WN2 [No. 227]; DD-r2SCANH with spin-orbit coupling; calculated energy gap 1.45 eV